interfacial gallium impurity on silicon lattice sites, epitaxial CoSi$_2$(111) on Si(111), type B, 1.95×10¹⁴/cm² / DFT (r2SCAN) (remark: an idealized interface; this method failed its lab check) / barrier height for electrons (Φ$_B$,n): 0.58 eV / φ$_B$,p: 0.20 eV
IrGa on InAs(001) / r2SCAN with HSE06 band edges (remark: this method failed its lab check) / Schottky barrier Φ$_n$: -0.51 eV / Schottky barrier Φ$_p$: 0.76 eV
As substituting for Si at the Al(001)/Si(001) interface, 1.69×10¹⁴/cm² / hybrid DFT (HSE06) (remark: a lone dopant may differ; an idealized interface; the same calculation in r2SCAN failed its lab check) / barrier height for electrons (Φ$_B$,n): 0.73 eV / φ$_B$,p: 0.42 eV
Pm-3n Mo$_3$Ga (110)/R-3m KLuS$_2$ (10-14) interface / r2SCAN+rVV10 with HSE06 band edges (remark: this method failed a lab check: a barrier's change between two metals on one substrate) / Schottky barrier Φ$_n$: 0.82 eV / Schottky barrier Φ$_p$: 2.46 eV
P63/mmc Ta4AlC3(0001) on P-421m BaS3(100) / r2SCAN+rVV10 with HSE06 band edges (remark: this method failed a lab check: a barrier's change between two metals on one substrate) / Schottky barrier Φ$_n$: 2.08 eV / Schottky barrier Φ$_p$: 0.37 eV
Pm-3m LaB6(111) on P4/nmm BaHfN2(001) / r2SCAN+rVV10 with HSE06 band edges (remark: this method failed a lab check: a barrier's change between two metals on one substrate) / Schottky barrier Φ$_n$: 1.80 eV / Schottky barrier Φ$_p$: 0.34 eV
1L-PdSe$_2$ in contact with Pb (110) / r2SCAN+rVV10 with HSE06 band edges (remark: this method failed a lab check: a barrier's change between two contacts, against spectra) / Schottky barrier Φ$_n$: 0.648 eV / Schottky barrier Φ$_p$: 1.597 eV
Fm-3m Al (110)/Pn-3m SiC$_2$N$_4$ (110) interface / r2SCAN+rVV10 with HSE06 band edges (remark: this method failed a lab check: a barrier's change between two metals on one substrate) / Schottky barrier Φ$_n$: 2.52 eV / Schottky barrier Φ$_p$: 3.05 eV
Ti$_5$Si$_3$/Si (100) interface, with segregated Pd / r2SCAN with HSE06 band edges (remark: this method failed its lab check) / Schottky barrier Φ$_n$: 0.48 eV / Schottky barrier Φ$_p$: 0.64 eV
Pm-3m ThTe (111)/P6$_3$/mmc CaIn$_2$P$_2$ (0001) interface / r2SCAN+rVV10 with HSE06 band edges (remark: this method failed a lab check: a barrier's change between two metals on one substrate) / Schottky barrier Φ$_n$: 1.04 eV / Schottky barrier Φ$_p$: 0.10 eV
YAu on SiGe(110) / r2SCAN with HSE06 band edges (remark: this method failed its lab check) / Schottky barrier Φ$_n$: 0.66 eV / Schottky barrier Φ$_p$: 0.38 eV
Zr$_3$Si$_2$/Si (100) interface, with segregated Er / r2SCAN with HSE06 band edges (remark: this method failed its lab check; 4f levels left out) / Schottky barrier Φ$_n$: 0.10 eV / Schottky barrier Φ$_p$: 1.02 eV
ScAs on Si(110) / r2SCAN with HSE06 band edges (remark: this method failed its lab check) / Schottky barrier Φ$_n$: 0.48 eV / Schottky barrier Φ$_p$: 0.64 eV
Fm-3m Ac (110)/Pnma YScO$_3$ (001) interface / r2SCAN+rVV10 with HSE06 band edges (remark: this method failed a lab check: a barrier's change between two metals on one substrate) / Schottky barrier Φ$_n$: 2.23 eV / Schottky barrier Φ$_p$: 4.07 eV
a-Y$_2$O$_3$ on a GaN substrate / r2SCAN with hybrid band edges (remark: a learned potential made the glass; this method failed a lab check: barrier for electrons) / conduction band offset (Y$_2$O$_3$ relative to GaN): 1.429 eV
Fm-3m Cu (111)/R3c LiTaO$_3$ (11-20) interface / r2SCAN+rVV10 with HSE06 band edges (remark: this method failed a lab check: a barrier's change between two metals on one substrate) / Schottky barrier Φ$_n$: 1.07 eV / Schottky barrier Φ$_p$: 4.18 eV